Calculated properties

Crystal & Symmetry & Functional & Result \\
\hline
Pb₆ScCa & P4/mmm & r2SCAN & heat of formation -0.30 eV/atom \\
RuYbS₃ & Pnma & PBEsol & theoretical bandgap 0.00 eV \\
chromium antimonate & Cmmm & PBEsol & heat of formation -1.73 eV/atom \\
PdHgIn4 & R-3m & BEEF-vdW & average DOS within approximately ±0.4 eV of the Fermi level 0.367 states/eV per atom \\